Within r2SCAN, TiLu3O [Pm-3m, cubic] (remark: doubtful: the run may have ended in a false, metastable or unconverged electronic or spin state) is found to have a N(E) within ~0.4 eV of E_F of 1.227 states/eV per atom and a largest local spin magnetic moment μ_spin of 0.001 Bohr magnetons. Mo3VS8 [P-6m2] (-0.75% biaxial strain in the (0001) plane) was studied in PBEsol, where its N(E) within ~0.4 eV of E_F equals 0.191 states/eV per atom, its near-E_F spin polarization equals -8.72 % and its largest local spin magnetic moment μ_spin equals 0.510 Bohr magnetons. Ni3Ir8 [C2/m, monoclinic] (pressure: 5 GPa) was studied in WC, where its N(E) within ~0.4 eV of E_F equals 1.173 states/eV per atom. Within PBEsol, AlSn5Co6 [Cmmm, orthorhombic] (+2.4% biaxial strain parallel to (010)) is found to have a N(E) within ~0.4 eV of E_F of 0.672 states/eV per atom, a near-E_F spin polarization of -32.82 %, a largest local spin magnetic moment μ_spin of 0.664 Bohr magnetons, a strain energy of 6.475 meV/atom and a mean in-plane stress (negative in compression) of 3.130 GPa. Within HSE06, AlAg3S4 [Amm2, orthorhombic] is found to have a N(E) within ~0.4 eV of E_F of 0.408 states/eV per atom. α-titanium aluminum carbide 312 ((11-20) biaxial strain, ε_∥ = -3%, ε_⊥ = 0) was studied in r2SCAN+D3(BJ), where its N(E) within ~0.4 eV of E_F equals 0.278 states/eV per atom, its strain energy equals 32.83 meV/atom and its mean in-plane stress (negative in compression) equals -15.04 GPa. TlPdZrLi [P-43m, cubic] was studied in r2SCAN+rVV10, where its N(E) within ~0.4 eV of E_F equals 0.308 states/eV per atom. Nb2ZrSi2C5 [P3m1, trigonal] (P3m1 ordering, 30% unlike pairs) was studied in PBEsol, where its N(E) within ~0.4 eV of E_F equals 0.313 states/eV per atom and its ΔE relative to the P3m1 ordered structure (20% unlike pairs) equals 22.34 meV/atom. Ge5Si8C [R3m, rhombohedral] ((0001) biaxial strain, ε_∥ = -3%, ε_⊥ = 0) was studied in vdW-DF, where its N(E) within ~0.4 eV of E_F equals 0.067 states/eV per atom, its strain energy equals 23.05 meV/atom and its mean in-plane stress (negative in compression) equals -6.284 GPa. Within BEEF-vdW, In9BiNi5 [P31m, trigonal] is found to have a N(E) within ~0.4 eV of E_F of 0.447 states/eV per atom. NiCo3Ta2Si6 [R3m, rhombohedral] (pressure: 9 GPa) was studied in r2SCAN, where its N(E) within ~0.4 eV of E_F equals 0.321 states/eV per atom. Within rev-vdW-DF2, MoTa4SSe9 [R3m, rhombohedral] ((0001) biaxial strain, ε_∥ = +2.4%, ε_⊥ = 0) is found to have a N(E) within ~0.4 eV of E_F of 0.557 states/eV per atom. Within r2SCAN, Cu4Se3 [I41/amd, tetragonal] (remark: doubtful: the average over energy may be far from the value at the Fermi level itself, and can even change the other way) is found to have a N(E) within ~0.4 eV of E_F of 0.389 states/eV per atom. Within r2SCAN, Zr3TaNb8 [R3m] is found to have a N(E) within ~0.4 eV of E_F of 1.463 states/eV per atom. Within SOGGA11, FeOsSrO6 [P-31m, trigonal] (remark: not the ground state) is found to have a N(E) within ~0.4 eV of E_F of 0.468 states/eV per atom, a near-E_F spin polarization of -17.79 % and a largest local spin magnetic moment μ_spin of 2.129 Bohr magnetons. Pd9MnV2 [P4/mmm, tetragonal] was studied in r2SCAN, where its N(E) within ~0.4 eV of E_F equals 0.888 states/eV per atom, its near-E_F spin polarization equals 36.55 %, its G_VRH equals 73.94 GPa, its aggregate Young's modulus Y (VRH) equals 194.1 GPa, its C11 equals 231.8 GPa and its C12 equals 147.5 GPa. Within HISS, CoMnV6 [Cmmm, orthorhombic] is found to have a N(E) within ~0.4 eV of E_F of 0.690 states/eV per atom. HfMoSn2S8 [C2/m] (+0.8% biaxial strain in the (001) plane) was studied in r2SCAN, where its N(E) within ~0.4 eV of E_F equals 0.437 states/eV per atom, its strain energy equals 0.794 meV/atom and its mean in-plane stress (negative in compression) equals 0.769 GPa. Within SG4, Sn4CoLa [Cmcm, orthorhombic] (with the lattice vectors of LaCoIn4) is found to have a N(E) within ~0.4 eV of E_F of 0.583 states/eV per atom. Within r2SCAN, Mo2Y2O7 pyrochlore (+2% biaxial strain parallel to (001)) is found to have a N(E) within ~0.4 eV of E_F of 0.226 states/eV per atom, a near-E_F spin polarization of 99.97 %, a largest local spin magnetic moment μ_spin of 1.770 Bohr magnetons and a mean in-plane stress (negative in compression) of 6.802 GPa. Within SG4, Zn2Au3Cu3Ba8 [P1, triclinic] is found to have a N(E) within ~0.4 eV of E_F of 0.752 states/eV per atom. Within r2SCAN, GaNi9Sc2 [P4/mmm, tetragonal] ((001) biaxial strain, ε_∥ = +2.4%, ε_⊥ = 0) is found to have a N(E) within ~0.4 eV of E_F of 0.631 states/eV per atom, a near-E_F spin polarization of -56.77 % and a largest local spin magnetic moment μ_spin of 0.442 Bohr magnetons. Within HSE06, Pb3Sn3C4Ge2 [Pmm2, orthorhombic] is found to have a N(E) within ~0.4 eV of E_F of 0.105 states/eV per atom. Ni4FeV [Cmmm, orthorhombic] (with the lattice vectors of VFePd4) was studied in MGGAC, where its N(E) within ~0.4 eV of E_F equals 1.093 states/eV per atom, its near-E_F spin polarization equals 9.31 % and its largest local spin magnetic moment μ_spin equals 3.333 Bohr magnetons. Within HSE03, Al8Pt4RhIr [P2/m, monoclinic] is found to have a N(E) within ~0.4 eV of E_F of 0.126 states/eV per atom. Within r2SCAN, AgW3O8 [C2/m, monoclinic] is found to have a N(E) within ~0.4 eV of E_F of 0.303 states/eV per atom. Within PBEsol, NbCuNi [Pma2] is found to have a N(E) within ~0.4 eV of E_F of 1.310 states/eV per atom, a G_VRH of 89.58 GPa, an aggregate Young's modulus Y (VRH) of 234.8 GPa, a Hill-averaged Poisson ratio of 0.310, a longitudinal sound speed in the polycrystalline material of 5.945 km s⁻¹ and a shear sound speed (polycrystalline) of 3.118 km s⁻¹. C20H20F6O4PS12 [P-1, triclinic] (ε_[010] = +1.5%, uniaxial) was studied in optB86b-vdW, where its N(E) within ~0.4 eV of E_F equals 0.069 states/eV per atom. Within PBEsol, Pt3ZnPbSb [P1] is found to have a N(E) within ~0.4 eV of E_F of 0.368 states/eV per atom and an energy relative to the Amm2 ordering of -6.246 meV/atom. Within PBEsol, Co8Ru4W2AlNb [I4mm, tetragonal] is found to have a N(E) within ~0.4 eV of E_F of 1.116 states/eV per atom. Ti5Ru6Al [Immm] was studied in r2SCAN+rVV10, where its N(E) within ~0.4 eV of E_F equals 0.309 states/eV per atom. Within SCAN+rVV10, Sn3WS4Se4 [Pm, monoclinic] is found to have a N(E) within ~0.4 eV of E_F of 0.202 states/eV per atom.